Simulation summary

formula, symmetry, system, functional, remark, result
MnNi3Ga2, P-3m1, +1.5% biaxial strain in the (0001) plane, GGA-PBEsol, -, net magnetic moment 0.65 μB/atom
ScIrCu, Cmcm, -, HSE06 hybrid DFT, -, calculated band gap 0.00 eV
V₄MoAl, P4/mmm, -, GGA-PBEsol, -, "elastic constant C33 275.6 GPa; elastic constant C44 39.71 GPa; Drude plasma energy (mean over directions) 3.887 eV; Drude plasma energy (in the basal plane) 4.144 eV; Drude plasma energy (along c) 3.313 eV; resistivity times mean free path, ρλ (mean over directions) 12.12 10⁻¹⁶ Ω m²"
Nb₆IrPd, I4/mmm, -, rVV10, -, formation energy -0.21 eV/atom
LaBiO₂S, I4mm, -, GGA-PBEsol, -, bulk modulus 78 GPa
MgCuO2, Cmme, -, GGA-PBEsol, -, volume 9.4 Å³/atom
Pd₂GeSb, Pmc2₁, -, vdW-DF-cx, -, density of states within about 0.2 eV of the Fermi level 0.436 states/eV per atom
CsCdAs, C2/m, -, PET-MAD-S 1.6 (machine-learned potential), doubtful: it relaxed to a cell whose proportions differ from the given one's by over 8%, shear modulus (Hill average) 10.15 GPa; Young's modulus (Hill average) 25.80 GPa; Poisson's ratio (Hill average) 0.271; longitudinal speed of sound in a polycrystal 2.615 km/s; transverse speed of sound in a polycrystal 1.466 km/s; elastic Debye temperature 145.1 K
GeCu₂O₄, Fddd, "+2% (110) biaxial strain, out-of-plane dimension fixed", r2SCAN meta-GGA, -, lowest optical phonon at the zone centre (negative if imaginary) 110.7 cm⁻¹
Nb3Co, Pm-3n, -, MACE-MPA-0 (machine-learned potential), -, volume 16.2 Å³/atom
FePt₂Ni, C2/m, -, optB86b-vdW, -, density of states within about 0.4 eV of the Fermi level 1.100 states/eV per atom; spin polarisation near the Fermi level -39.99 %; largest spin moment on one atom 2.923 μB
IrAgCuAl, F4̄3m, in the IrPdCuAl lattice, r2SCAN+rVV10, -, calculated band gap 0.00 eV
Ba₂MgCdZn₂Se₆, C2/m, -, r2SCAN meta-GGA, without LO-TO splitting, highest zone-center phonon frequency 244 cm-1
Sc6Cr2InS3, C2/m, -, r2SCAN+rVV10, not the ground state, calculated band gap 0.00 eV
In₂AlBP₄, I4̄2m, -, GGA-PBEsol, -, highest zone-centre vibration of the computed cell 606.9 cm⁻¹
InAl₂P₂As, P3m1, in the GaAl₂P₂As lattice, DFT-LDA, -, calculated smallest direct gap 2.040 eV